Computed values

| crystal | case | method | remark | cobalt–iodine distance [Å] | shortest center-to-ligand Co-C distance [Å] | maximum Co–C distance (central atom to ligand) [Å] | minimum C-Co-C angle [deg] | max. bond angle C-Co-C [deg] | min ∠C-Co-I [deg] |
|---|---|---|---|---|---|---|---|---|---|
| gaseous CoI(CO)3⁺ | doublet, cation of: tricarbonyliodocobalt | ωB97X-D3(BJ) | a ground state's spin is unsure | 2.469 | 1.891 | 1.914 | 97 | 167 | 83 |